- Ru (0001), bare, HfI4 adsorbed on a full inhibitor layer of bis(dimethylamino)dimethylsilane (bound by SiMe2(NMe2)2 → SiC6H17N2* + ½ H2; 1.9 per nm²), less one molecule per cell,, supercell area 1.57 nm², p$_{gas}$ = 10 Pa: transition-state theory on optB88-vdW//r2SCAN+rVV10 (remark: not checked against measurements; with estimated vibrations) log10 of the fractional coverage of physisorbed or chemisorbed intact molecules in equilibrium with the gas at 250 °C, not counting reactions 0.0
- W (110), bare, reaction Hf(MeCp)2Me2 → Hf(MeCp)Me2* + MeCp* (Hf(MeCp)2Me2 = dimethylbis(methylcyclopentadienyl)hafnium) at a full inhibitor layer of acetylacetone (enol) (bound by Hacac → C5H7O2* + ½ H2; 2.7 per nm²), supercell area 1.48 nm², p$_{gas}$ = 10 Pa: transition-state theory on optB88-vdW//r2SCAN+rVV10 (remark: not checked against measurements; from a constrained structure, not a true saddle; the final products' energy is unknown; the inhibitors move aside, over an unknown barrier; with estimated vibrations) base-10 logarithm of the per-site net rate in s⁻¹ at 150 °C, assuming no competing reactions -81.2, base-10 logarithm of the per-site net rate in s⁻¹ at 250 °C, assuming no competing reactions -66.3, base-10 logarithm of the per-site net rate in s⁻¹ at 350 °C, assuming no competing reactions -56.1
- β-Si$_3$N$_4$(0001) slab with coverages of 6.0 nm⁻² for Si-H and 6.0 nm⁻² for NH, bis(ethylcyclopentadienyl)ruthenium adsorbed, in-plane cell area 1.50 nm²: rev-vdW-DF2//r2SCAN+rVV10 (remark: not checked against measurements) energy change on adsorption of the intact molecule (negative if bound) -0.68 eV
- AlN(0001), with NH2 on three in four of the top Al atoms and NH3 on the rest, carrying the product of N-H* + MoO2Br2 → N-MoO2Br* + HBr, reaction MoO2Br* + H2 → MoHOBr(OH)*, 1.00 nm² cell: rev-vdW-DF2//r2SCAN+rVV10 (remark: not checked against measurements; the polar slab has an unscreened field; the precursor's own reaction is doubtful; the reference surface relaxed to a lower form) transition-state energy relative to the separated reactants 1.48 eV, ΔE$_r$ for forming the adsorbed products from the non-interacting reactants 0.84 eV
- Cu(100), with half a layer of Cl in fourfold hollows (c(2×2)), reaction Ru(tmm)(CO)3 → Ru(tmm)(CO)2* + CO* (and then CO leaves to the gas; Ru(tmm)(CO)3 = tricarbonyl(trimethylenemethane)ruthenium), 1.01 nm² cell, gas at 10 Pa: transition-state theory on rev-vdW-DF2//r2SCAN+rVV10 (remark: not checked against measurements) Arrhenius activation energy for product desorption into the gas phase at 250 °C 0.61 eV, log10 k in s⁻¹ for the product desorption step at 250 °C 9.9
- amorphous WO$_3$, OH coverage 4.1 nm⁻² (native WOx model), reaction O-H* + MoO2Cl2 → O-MoO2Cl* + HCl at a full inhibitor layer of 3-hexyne (bound by hexyne + H* → C6H11*; 2.7 per nm²), less one molecule per cell,, in-plane cell area 1.46 nm²: HSE06-D3(BJ)//r2SCAN+rVV10 (remark: not checked against measurements; one patch of a glass that a learned potential made; the top may be a constrained point on the way into the layer) transition-state energy relative to the separated reactants -0.26 eV, E$_a$ from the adsorbed state 0.50 eV, shift of the transition-state energy by the inhibitor, inhibited less uninhibited surface, each at its best site 0.06 eV
- pristine TiN(100), reaction [C4H9S]* + CCTBA → [C4H9S]Co2(CO)5(C6H10)* + CO (CCTBA = dicobalt hexacarbonyl tert-butylacetylene) at a full inhibitor layer of butanethiol (bound by BuSH → C4H9S* + ½ H2; 5.6 per nm²), less one molecule per cell,, in-plane cell area 1.78 nm²: r2SCAN+rVV10 (remark: not checked against measurements; a structure isn't fully relaxed; from a constrained structure, not a true saddle; the reference layer relaxed to a lower form) transition-state energy relative to the separated reactants 3.98 eV
- OH-covered m-HfO$_2$(-111) (terminal hydroxyls: 2.3 nm⁻², bridging hydroxyls: 2.3 nm⁻²), reaction O-H* + RuO4 → O-RuO3(OH)*, in-plane cell area 1.31 nm²: HSE06-D3(BJ)//r2SCAN+rVV10 (remark: not checked against measurements; other bonds change too; the reference surface relaxed to a lower form; the surface rearranged as it relaxed) ΔE$_r$ for forming the adsorbed products from the non-interacting reactants -0.76 eV
- amorphous SiO2 with 4.1 OH per nm², reaction O-H* + GaMe3 → O-GaMe2* + CH4 (GaMe3 = trimethylgallium) at a full inhibitor layer of (dimethylamino)trimethylsilane (bound by SiMe3(NMe2) + H* → SiC3H9* + C2H7N; 2.8 per nm²), 1.45 nm² cell: r2SCAN+rVV10 (remark: one patch of a glass that a learned potential made; the slab has a lower form) reacting H···C separation at the transition state 1.36 Å, reacting Ga···O separation at the transition state 2.22 Å, reacting O···H separation at the transition state 1.25 Å, reacting Ga···C separation at the transition state 2.16 Å
- bare NiSi(010) surface, indexed in Pnma with b as the shortest axis, reaction Hf(NEtMe)4 → HfC9H24N3* + C3H8N* (Hf(NEtMe)4 = tetrakis(ethylmethylamido)hafnium), in-plane cell area 2.26 nm²: rev-vdW-DF2//r2SCAN+rVV10 (remark: not checked against measurements; the slab has a lower form) ΔE$_r$ for forming the adsorbed products from the non-interacting reactants -2.97 eV
- OH-terminated amorphous Al$_2$O$_3$ (7.2 OH nm⁻²), reaction C4H7O2* + H2 → nPrCOOH + H* at a full inhibitor layer of butanoic acid (bound by nPrCOOH + OH* → C4H7O2* + H2O; 4.5 per nm²), in-plane cell area 1.11 nm²: r2SCAN+rVV10 (remark: one patch of a glass that a learned potential made; the reference surface relaxed to a lower form; the slab has a lower form) bond distance of the new H-Al bond in the final state 1.70 Å
- Ge(100)-(2×1), with one H on each dimer atom versus amorphous SiO2 with 4.1 OH per nm², initial uptake of MoOCl4 with no inhibitor, precursor at 10 Pa: transition-state theory on HSE06-D3(BJ)//r2SCAN+rVV10 (no better than guessing on published processes) (remark: r2SCAN+rVV10 missed its lab check on sticking probabilities; first steps on ideal surfaces, not a film's selectivity; one patch of a glass that a learned potential made; the limits are for a further step that takes 1 s or no time; the slab has a lower form; this approach missed its lab check on selectivity; uptake on H-terminated Ge may be too low) lower-limit uptake-rate ratio of hydrogen-passivated germanium to SiO$_2$ at 250 °C (log10 scale) -0.8, upper limit at 250 °C of log10(uptake rate on H-terminated Ge / uptake rate on SiO$_2$) 0.3